First-principles data

YZnGa<sub>3</sub> intermetallic, (100)-cut slab, around 8 Å in thickness by hybrid DFT (HSE06) => computed energy gap 0.00 eV
La3Pd2Au3 [Cmcm], (110) surface, 7.7 Å film by HISS => computed energy gap 0.00 eV
(11-20)-oriented rhombohedral barium strontium rhodium germanide BaSrRhGe surface [No. 160], film thickness 8.6 Å by HSEsol+SOC (remark: doubtful: it includes the strain energy of another functional's geometry) => surface formation energy 0.59 J/m^2
tetragonal RhPt<sub>2</sub> intermetallic [No. 139], neutral V<sub>Pt</sub>, 27-atom supercell, Pt-rich conditions by TM (remark: doubtful: it includes the strain energy of another functional's geometry) => energy of formation 1.63 eV
orthorhombic zirconium oxide Zr<sub>2</sub>O [No. 58] by DFT (PBEsol) => computed energy gap 0.00 eV
hexagonal YZr<sub>3</sub> intermetallic [No. 194], (10-10) facet, film thickness 11.4 Å by SevenNet-l3i5 (machine-learned potential) => surface formation energy 0.73 J/m^2
hexagonal hafnium palladium bismuth antimonide Hf<sub>3</sub>Pd<sub>3</sub>Bi<sub>2</sub>Sb [No. 174] by PET-OMat-S (machine-learned potential) => highest zone-center phonon frequency of the computed cell 202.1 cm⁻¹
WTiMo2Se8 [Pmm2], neutral Se vacancy (next to 2 Mo and 1 Ti), 24-atom cell, from the pure elements by r2SCAN+rVV10 => energy of formation 2.43 eV